Computed values

PBE predicts that B-site C (site 3 of 3) in orthorhombic V2B3 (space group Cmcm, No. 63) (16.7% C) has a density of states within about 0.4 eV of the Fermi energy of 0.474 states/eV per atom.
r²SCAN+D4 predicts that rhombohedral InSbTe3 (space group R3m, No. 160) has a density of states within about 0.4 eV of the Fermi energy of 0.196 states/eV per atom.
r²SCAN gives L12 NiPt3 a density of states within about 0.4 eV of the Fermi energy of 1.197 states/eV per atom, a spin polarization near the Fermi level of -42.71 % and a largest atomic spin magnetic moment of 1.044 μ_B.
r²SCAN gives Ta-site Bi in monoclinic HfTa2Nb4N7 (space group C2/m, No. 12) (1 in 6) a density of states within about 0.4 eV of the Fermi energy of 0.287 states/eV per atom.
PBE+D3(BJ) predicts that HfSnS2Se2 (space group P2/m) (under +0.5% of biaxial strain in the (100) plane) has a density of states within about 0.4 eV of the Fermi energy of 0.162 states/eV per atom.
PBE gives a 2D slab of Ta3SeS5 a density of states within about 0.4 eV of the Fermi energy of 0.430 states/eV per atom.
r²SCAN+D3(BJ)+SOC predicts that TiP-type zirconium monoarsenide (space group P63/mmc, No. 194) has a density of states within about 0.4 eV of the Fermi energy of 0.343 states/eV per atom.
RPBE predicts that CaAl2Si2 (space group P-3m1) has a density of states within about 0.4 eV of the Fermi energy of 0.140 states/eV per atom.
r²SCAN+rVV10 gives monoclinic NiPtAg6Cu8 (space group Pm, No. 6) a density of states within about 0.4 eV of the Fermi energy of 0.363 states/eV per atom.
PBE predicts that Ta3Nb2VN6 (space group P-6) has a density of states within about 0.4 eV of the Fermi energy of 0.168 states/eV per atom and an E_mix (ref. TaNbN2 and TaVN2, both P-6) of 9.471 meV per atom.
r²SCAN+SOC predicts that orthorhombic VWMoSi6 (space group Fmm2, No. 42) (remark: doubtful: the average over energy may be far from the value at the Fermi level itself, and can even change the other way) has a density of states within about 0.4 eV of the Fermi energy of 0.278 states/eV per atom.
r²SCAN+D3(BJ) predicts that orthorhombic NbMoSe4 (space group Pmma, No. 51) (remark: doubtful) has a density of states within about 0.4 eV of the Fermi energy of 0.467 states/eV per atom.
r²SCAN predicts that a neutral Ti monovacancy (site 3 of 4) in orthorhombic HfTi7N4 (space group Amm2, No. 38) (24-atom cell) has a density of states within about 0.4 eV of the Fermi energy of 0.549 states/eV per atom.
r²SCAN+rVV10 gives Te-site As in trigonal PtMoSe3Te (space group P3m1, No. 156) (1 in 4) a density of states within about 0.4 eV of the Fermi energy of 0.463 states/eV per atom.
RPBE gives Ta substituting for La (5-fold site) in La2Bi (space group I4/mmm) (1 in 20) a density of states within about 0.4 eV of the Fermi energy of 1.141 states/eV per atom.
r²SCAN predicts that orthorhombic ZrV2W3Si3 (space group Amm2, No. 38) has a density of states within about 0.4 eV of the Fermi energy of 0.539 states/eV per atom and an E_mix (ref. ZrWSi and VWSi, both P-62m) of 37.40 meV per atom.